Computed values

Compound & Case & Functional & Effective coordination number of O & Mean bond length at O sites [Å] \\
\hline
polar orthorhombic (Pca21) ZrO$_{2}$ with Ba on 3.12% of the cation sites and W on 3.12% of the cation sites & zero stress, one Zr$_{30}$BaWO$_{64}$ special quasirandom structure (SQS) & r2SCAN+rVV10 & 3.3 & 2.135 \\
antipolar orthorhombic (Pbca) Hf0.5Zr0.5O2 with Ba on 3.12% of the cation sites and compensating vacancies on 1.56% of the O sites & clamped to the polar phase's (001) plane at +3% biaxial strain, in its own lowest orientation, one quasi-random Zr16Hf15BaO63 cell & r2SCAN+rVV10 & 3.3 & 2.153 \\
P21/c HfO$_{2}$ with 3.12% of the cations replaced by Ba and 3.12% by W & zero stress, one Hf$_{30}$BaWO$_{64}$ special quasirandom structure (SQS) & r2SCAN+rVV10 & 3.3 & 2.122 \\
zinc-doped Hf$_{0.5}$Zr$_{0.5}$O$_{2}$ in the polar Pca2_1 phase, Zn on 3.12% of cation sites with compensating V_O on 1.56% of O sites & (111)-oriented film at +2% biaxial strain, single Zr$_{16}$Hf$_{15}$ZnO$_{63}$ special quasirandom structure & r2SCAN+rVV10 & 3.3 & 2.143 \\